crystal & space group & system & theory & remark & result \\
\hline
FeMnPtPd2Ni3 & Pm & - & r2SCAN+rVV10 & - & ΔH_f -0.11 eV/atom \\
La2Zn4Al3Si (lanthanum zinc aluminum silicide) & C222 & Mg_Zn (site 2 of 3), on 1 of 12 sublattice sites & r2SCAN & - & substitution energy 0.65 eV \\
BaH4O3 & Pmc21 & neutral H vacancy (site 3 of 3), 32-atom cell, from the pure elements & r2SCAN & - & formation enthalpy 2.97 eV \\
LaCuAuGe2 (lanthanum copper gold germanide) & I-4m2 & Au_La⁰, 25-atom supercell & r2SCAN-L & - & electronic density of states near the Fermi level (within about 0.4 eV) 0.329 states/eV per atom \\
Zr3CuAl3Si2 (zirconium copper aluminum silicide) & P31m & Zn_Al, on 1 of 9 sublattice sites & PBEsol & - & electronic density of states near the Fermi level (within about 0.4 eV) 0.457 states/eV per atom \\
intermetallic CoPt3Ni3 & - & slab cut parallel to the (010) plane, around 7 Å in thickness, indices relative to the ordered structure's axes, outermost Pt exchanged for Pd & HSEsol & - & net magnetization 0.85 μB/atom \\
intermetallic MoPt3Ni3 & P6_3/m & - & EAM (force field) & - & V/N 12.9 A^3/atom \\
intermetallic Ir2Rh7 & P-31m & - & r2SCAN & - & ΔH_f -0.01 eV/atom \\
Na2InRhO4 (sodium indium rhodium oxide) & P2/m & Pb_Na (site 1 of 2), on 1 of 8 sublattice sites & r2SCAN & - & substitution energy 3.52 eV \\
intermetallic Ra2Sn & Fm-3m & (111) surface plane, d_slab = 4.9 Å & HSE06 & - & mean nearest-neighbour distance 3.775 Å; film thickness measured between the outermost atomic centers 2.648 Å; minimum atomic pair distance r_min 3.775 Å \\
Sr2PtH4 & I4/mmm & neutral H vacancy (1-fold site), 35-atom cell, from the pure elements & r2SCAN & - & formation enthalpy 1.65 eV \\
intermetallic MoRu2 & - & slab cut parallel to the (0001) plane, ~13 Å thick, outermost Ru replaced by Ni & WC & - & electronic density of states near the Fermi level (within about 0.2 eV) 0.893 states/eV per atom \\
potassium hexabromoiridate & C2/m & - & HSE06 & - & largest local magnetic moment (spin contribution) 0.685 μB \\
Pt4Pd3Sb (platinum palladium antimonide) & I4/mmm & (100) surface plane, d_slab = 6.0 Å & HSE12s & - & work function Φ 5.16 eV \\
Cu8P (copper phosphide) & I4/mmm & - & HSE06 & - & electronic density of states near the Fermi level (within about 0.2 eV) 0.226 states/eV per atom \\
Ba2Pt2In & C2/c & - & HSE06 & doubtful: it includes the strain energy of another functional's geometry & ΔH_f -0.83 eV/atom \\
YMnCo4 & F-43m & neutral Y vacancy, 24-atom cell, from the pure elements & MACE-MPA-0 (machine-learned potential) & - & formation enthalpy 3.56 eV \\
intermetallic Sc3Ru2Cu & P4/mmm & (110) surface plane, d_slab = 4.5 Å & r2SCAN+rVV10 & - & electronic density of states near the Fermi level (within about 0.2 eV) 0.829 states/eV per atom \\
Mg2RhAl3 & P63/mmc & - & HSE06 & doubtful: it includes the strain energy of another functional's geometry & ΔH_f -0.52 eV/atom \\
LaIr2Ge (lanthanum iridium germanide) & I4_1/amd & V_La⁰, 32-atom supercell & r2SCAN & - & mean radial shift ⟨Δr⟩ of the defect's first neighbours (negative if inward) -0.034 Å; maximum host-atom displacement Δr_max 0.128 Å \\
intermetallic Zr2Cu3Ga & Fmmm & - & r2SCAN & - & ΔH_f -0.29 eV/atom \\
GeSi6C & Amm2 & Sb substituting for Ge, 1 in 4 & r2SCAN & - & lattice parameter along the a axis 3.707 Å; lattice constant b 7.452 Å; lattice parameter c 10.42 Å; average distance from the dopant site to its 4 nearest neighbors 2.499 Å; relative variation of the volume per atom 1.599 % \\
Sc8Bi3AsTe4 & R-3m & V_Bi⁰, 32 atoms per supercell, pure elements as reference & PBEsol & - & formation enthalpy 2.62 eV \\
CsK2Au3Sb2 & R-3m & Rb substituting for Cs, 1 in 4 & PBEsol & - & substitution energy 0.15 eV \\